CuBiS2(010) in Fdd2 (9.7 Å slab) was studied in DFT (PBEsol) (remark: doubtful: the cells may differ in a second way, such as a distortion that only some of them made, so their differences needn't come from the stated change), where its EA equals 4.2 eV.
Within HSE12s, the (101) surface plane of Ag2HgI4 (silver tetraiodomercurate) in I-42m (22.6 Å slab) is found to have an EA of 4.1 eV.
Within DFT (PBEsol), Na2Li2HfO4(001) in C2/m (12.2 Å slab) (remark: doubtful: two programs disagree under PBEsol) is found to have an EA of 1.1 eV.
Ca2Au2AsSb(11-20) in P3m1 (6.8 Å slab) was studied in hybrid DFT (HSE06), where its EA equals 3.1 eV.